compound, symmetry, case, method, result
SnTiSi2O8, "Pm, #6", -, DFT-PBE, enthalpy of formation -2.28 eV per atom
Ga2SeS, -, two-dimensional structure, HSE06@PBE, calculated Eg 3.17 eV